Simulation summary

We ran HSE06 + SOC on FeTiTe (No. 216) and found that its undoped carriers of each sign (900 K) is 5.1e+15 per cm³.
When Mn2Co4GaGe (No. 166) is calculated with r2SCAN + SOC, the orbital moments (spins along c, Mn) is 0.017 μB and the orbital moments (spins along a, Mn) is 0.017 μB.
We ran r2SCAN with HSE06 band edges on CdZnTe2 (001) contacted by Sc (remark: this method failed a lab check: a barrier's change between two contacts on one III–V crystal; this method failed a lab check: a barrier's change between two nitrides or other such compounds on Si or Ge) and found that its electron barrier is 0.21 eV.
When TaVSe3 (No. 12) is calculated with r2SCAN + SOC, the magnetic anisotropy energy is 0.44 meV per magnetic atom.
When Fe2Pd8Zn (No. 12) is calculated with r2SCAN + SOC, the orbital moments (spins along b, Fe) is 0.056 μB and the orbital moments (spins along [−0.39 0 1], Fe) is 0.061 μB.
We ran r²SCAN on BiIrO4 (No. 14) and found that its field gradient Vzz (Ir) is -9.65 ×10²¹ V/m² and its field gradient's asymmetry (Ir) is 0.83.
We ran r2SCAN+U on Sr3Co2O4Cl2 (No. 139) and found that its vibrational entropy (50 K) is 21 J/(mol K), its vibrational entropy (100 K) is 86 J/(mol K), its vibrational entropy (200 K) is 210 J/(mol K), its vibrational entropy (298 K) is 301 J/(mol K), its vibrational entropy (600 K) is 481 J/(mol K) and its vibrational entropy (1000 K) is 618 J/(mol K).
When ordered CdTe0.25Se0.75 (No. 160) is calculated with r2SCAN+rVV10, the rms displacement along one axis at 0 K (Cd) is 0.049 Å, the rms displacement along one axis at 0 K (Te) is 0.045 Å and the rms displacement along one axis at 0 K (Se) is 0.047 Å.
We ran DD-RSH-CAM on Hf on W's site in 2H-WS2 (P63/mmc) (remark: this method failed its lab check on such levels) and found that its transition level above valence band (0/-1) is 0.29 eV.
We ran r²SCAN on V6IrGa (No. 38) and found that its field gradient Vzz (Ir) is -9.94 ×10²¹ V/m², its field gradient's asymmetry (Ir) is 0.16, its quadrupole coupling size (Ir) is 196 MHz and its highest NQR line (Ir) is 98.5 MHz.
When V6ZnAl5 (No. 71) is calculated with r²SCAN (remark: The state that began with all its spins parallel has lost its moments, and lies 106 meV per spin above this order in r2SCAN, which is far less than parallel spins do in the model. So its spins don't follow the model, and none of these values can be relied on), the slowest magnon speed is 170 km/s.
We ran r²SCAN on AgAu(CN)4 (P2/c) and found that its field gradient Vzz (Au) is 63.8 ×10²¹ V/m², its field gradient's asymmetry (Au) is 0.02, its quadrupole coupling size (Au) is 844 MHz and its highest NQR line (Au) is 422 MHz.
We ran r2SCAN + SOC on Mn6AlGe (Pm-3) and found that its orbital moments (spins along [111], Mn) is 0.010 μB and its orbital moments (spins along [2 −1 −1], Mn) is 0.009 μB.
We ran r2SCAN+rVV10 on Cu2Al2Te3Se (C2) and found that its rms displacement along one axis at 0 K (Cu) is 0.052 Å, its rms displacement along one axis at 0 K (Al) is 0.053 Å, its rms displacement along one axis at 0 K (Te) is 0.039 Å and its rms displacement along one axis at 0 K (Se) is 0.043 Å.
We ran r²SCAN on the 189Os Mössbauer effect in Hg2Os2O7 (No. 227) and found that its isomer shift against a source of ¹⁸⁹Ir (Os) is 0.07 mm/s, its quadrupole coupling (Os) is -3.58 mm/s, its field gradient Vzz (Os) is -5.03 ×10²¹ V/m² and its field gradient's asymmetry (Os) is 0.52.
When AlSb is calculated with revTPSS, the energy of formation is -0.10 eV per atom. As measured, AlSb (F-43m) has a formation enthalpy of -50.2 kJ/mol (zincblende, 300 K).
When the Nb_{Zr} defect in Ba7Zr(BO3)6 (No. 148) (at the allowed chemical potentials that minimize its formation energy) is calculated with r2SCAN with HSE06 band edges (remark: further charges may be stable), the formation energy with Fermi level in mid gap is -0.33 eV.
When the 197Au Mössbauer effect in SrAu4 (No. 12) is calculated with r²SCAN, the quadrupole splitting (Au) is -1.76 mm/s, the field gradient Vzz (Au) is -15.9 ×10²¹ V/m² and the field gradient's asymmetry (Au) is 0.52.
We ran r2SCAN + SOC on CrMnNi2 (No. 139) and found that its magnetic anisotropy constant is -0.019 MJ/m³ and its magnetic anisotropy energy is -0.0028 meV per magnetic atom.
We ran r2SCAN+rVV10 on Ag3IrCl7 (Cm) and found that its field gradient Vzz (Ir) is -13.7 ×10²¹ V/m², its field gradient's asymmetry (Ir) is 0.75, its quadrupole coupling size (Ir) is 271 MHz and its highest NQR line (Ir) is 148 MHz.
When La2MgNi16 (No. 160) is calculated with r2SCAN + SOC, the magnetic anisotropy constant is 0.97 MJ/m³, the magnetic anisotropy energy is 0.093 meV per magnetic atom, the magnetic anisotropy field is 7.5 T, the magnetic hardness parameter is 3.41 and the bound on the energy product is 21 kJ/m³.
We ran r2SCAN with HSE06 band edges on the N_{O} defect in ordered Hf0.5Zr0.5O2 (No. 115) (2g site at (0, 0.5, 0.7), under growth conditions most favorable to the defect) (remark: further charges may be stable) and found that its formation energy with Fermi level in mid gap is 1.29 eV.
When a-Se0.532Sb0.24Te0.178Ge0.05 is calculated with HSE (remark: a learned potential made the glass), the theoretical gap without tail states is 1.744 eV.
When the Ni_{Al} defect in rock-salt AlN (at the allowed chemical potentials that minimize its formation energy) is calculated with r2SCAN with HSE06 band edges, the formation energy with Fermi level at valence band top (charge +1) is 0.92 eV.